When Si: the Si(001) surface with 2 N and 2 H added, structure 241f8e is calculated with PBEsol, the energy referenced to the starting point is -2.22 eV.